Calculated properties

Compound, Symmetry, Method, Bulk modulus [GPa]
Ba2Sr6LaAsS8, P42/mnm, r2SCAN+rVV10, 53